First-principles data

Formula & Space group & Theory & Density of states N(E) averaged over approximately EF ± 0.4 eV [states/eV per atom] \\
\hline
Y2Hf4C3N3 & P2/m & r2SCAN & 0.149 \\